DFT results

Crystal; Symmetry; Case; Method; Remark; Result
Li₂MnSiSe₄; I4̄2m; +0.75% isotropic strain within the (001) plane; PET-OMat-S (machine-learned potential); -; volume per atom 24 Å³/atom
ZrNi₂Sb; P6₃/mmc; -; MS-B86bl; -; electronic DOS in a window of about ±0.2 eV centered on the Fermi energy 0.707 states/eV per atom
AgIn₅; Cmmm; -0.8% isotropic strain within the (100) plane; PET-OMat-S (machine-learned potential); doubtful: it relaxed to a cell whose proportions differ from the given one's by over 8%; volume per atom 26 Å³/atom
ordered W₀.₇₅Mo₀.₂₅O₃; I4mm; -1% isotropic strain within the (110) plane; HSE; -; "calculated minimum direct band gap 1.482 eV; energy relative to the unstrained structure 2.236 meV/atom; avg. in-plane stress (+ = tension) -2.339 GPa"
Fr₃CuAg₂P₂; C2/m; -; r²SCAN; -; mh* (harmonic average over directions) 0.887 m0
BeZnSeTe; I-4m2; -; HSE; -; E_f -0.7 eV atom⁻¹
CdSiN2; I-42d; +1.2% biaxial strain in the (001) plane; GLLB-SC; doubtful; mh* (harmonic average over directions) 1.321 m0
Ba2TlSbO6; P4/mmm; P4/mmm order with 67% unlike pairs; SCAN; -; calculated electronic band gap 0.0 eV